Calculations on adsorbed ClF3 on clean TiN(100) (coverage 0.86 per nm², reacted: split into Cl (on Ti) and 3 × F (on Ti), 3 Cl-F bonds opened) with rev-vdW-DF2 yield a shortest bond from adsorbate F to surface Ti of 1.80 Å.